DFT results

formula	case	functional	remark	IR band strength gained per cell, quoted for a single line with the same peak height [km/mol]
clean Si(111)-2×2 with adatoms	gain peak (mostly the Si-H stretch of SiH bonded to four Si) in the infrared difference spectrum (after less before, reacting groups only, field normal to the surface, 20 cm-1 line width) of the step SnH4(g) → SnH3* + H* (at an adatom and the nearest rest atom (bare Si and bare Si)), lateral cell size 1.5 nm²	r2SCAN+rVV10	not checked against measurements; this method's intensities are noisy on Si and Ge, and weak ones by twofold or more; the product may have lower forms	49
amorphous SiO2 with 4.1 OH per nm²	gain peak (mostly the O-H stretch of hydrogen-bonded OH bonded to Si; the lower in wavenumber of 2 such) in the infrared difference spectrum (after less before, reacting groups only, field normal to the surface, 20 cm-1 line width) of the step O-H* + Si(nPr)(OMe)3 → O-Si(nPr)(OMe)2* + MeOH, 1.5 nm² cell	r2SCAN+rVV10	not checked against measurements; one small patch, and a learned potential made the glass; the product may have lower forms	72